| formula | system | functional | remark | Bader effective charge of iridium in the ground state [e] | Bader charge on Ir in the core-hole state, including the charge of the hole [e] |
|---|---|---|---|---|---|
| clean Ir(111) | surface Ir atom (bonded to 9 Ir, and to C of the adsorbate; 0.1 Å above the adsorbate-free surface's top heavy atom; one of 2 alike) beside reacted GaMe3 (split into CH3Ga (on Ir) and 2 × CH3 (on Ir)), coverage 0.98 × 10¹⁴ cm⁻² | r²SCAN on r²SCAN+rVV10 geometries | other products may be lower | 0.08 | -0.10 |